Calculated properties

According to B3LYP-D4/C-PCM with 12 explicit outer waters, aqueous [Co(CH2N5)(H2O)5]⁺ (octahedral, quartet, ligand bound by 1 ring N; ligand, in any protonation state: 5-aminotetrazolate) has a mean bond length from Co to the ligand's ring N of 2.098 Å, a mean bond length from Co to water of 2.152 Å, a number of hydrogen bonds donated to the outer waters of 9 and a number of hydrogen bonds accepted from the outer waters of 6.
According to B3LYP-D4/C-PCM with 12 explicit outer waters, [Co(CH₂N₅)(OH)(H₂O)₃](aq) (trigonal bipyramidal, quartet, ligand bound by 1 ring N; ligand, in any protonation state: 5-aminotetrazolate) has a mean bond length from Co to the ligand's ring N of 2.061 Å, a mean bond length from Co to hydroxide of 1.969 Å, a mean bond length from Co to water of 2.168 Å, a number of hydrogen bonds donated to the outer waters of 6 and a number of hydrogen bonds accepted from the outer waters of 6.
At the B3LYP-D4/C-PCM with 12 explicit outer waters level, aqueous-phase [Co(C₃H₄N₂)(OH)(H₂O)₄]2+ (octahedral, singlet, ligand bound by 1 ring N, protonated at ring N; ligand, in any protonation state: pyrazole) shows a mean bond length from Co to the ligand's ring N of 1.919 Å, a mean bond length from Co to hydroxide of 1.876 Å, a mean bond length from Co to water of 1.936 Å, a number of hydrogen bonds donated to the outer waters of 8 and a number of hydrogen bonds accepted from the outer waters of 1.
At the B3LYP-D4/C-PCM with 12 explicit outer waters level, Co(C₂H₃N₄)(H₂O)₅⁺ (aq) (octahedral, quartet, ligand bound by 1 ring N; ligand, in any protonation state: 3-amino-1,2,4-triazole) shows a mean bond length from Co to the ligand's ring N of 2.077 Å, a mean bond length from Co to water of 2.156 Å, a number of hydrogen bonds donated to the outer waters of 9 and a number of hydrogen bonds accepted from the outer waters of 7.
According to B3LYP-D4/C-PCM with 12 explicit outer waters, aqueous [Co(C3H4N2)(OH)(H2O)4]⁺ (octahedral, quartet, ligand bound by 1 ring N, protonated at ring N; ligand, in any protonation state: pyrazole) has a mean bond length from Co to the ligand's ring N of 2.117 Å, a mean bond length from Co to hydroxide of 2.041 Å, a mean bond length from Co to water of 2.196 Å, a number of hydrogen bonds donated to the outer waters of 9 and a number of hydrogen bonds accepted from the outer waters of 5.